{"compound": "(2×1)-reconstructed Si(100) carrying one H on every dimer atom", "system": "etch step (*Si)2Si(OH)2 + H2O(g) → (*Si)Si(OH)3 + *SiH (H2O breaking the Si-Si back bond; once the site has reacted with 1 H2O), 1.18 nm² cell", "method": "HSE06-D3(BJ)//r²SCAN+rVV10", "remark": "r2SCAN+rVV10 missed its lab check on barriers", "ΔE‡ relative to the adsorbed state [eV]": 1.31, "ETS relative to the separated reactants [eV]": 0.85, "energy barrier for the back reaction [eV]": 1.57}
{"compound": "amorphous SiO2 surface with 4.1 OH nm⁻²", "system": "etch step (*O)3Si(OH) + HCl(g) → (*O)3SiCl + H2O(g) (HCl replacing OH), at a site where one Si atom starts bonded to O at 1.60, O at 1.63, O at 1.64, O at 1.64 Å, 1.45 nm² cell", "method": "HSE06-D3(BJ)//r²SCAN+rVV10", "remark": "r2SCAN+rVV10 missed its lab check on barriers; one patch of a glass that a learned potential made; one site of one small amorphous model; the surface is metastable, as it has a lower form", "ΔE‡ relative to the adsorbed state [eV]": 1.11, "ETS relative to the separated reactants [eV]": 0.75, "reverse activation barrier relative to the adsorbed products [eV]": 0.65}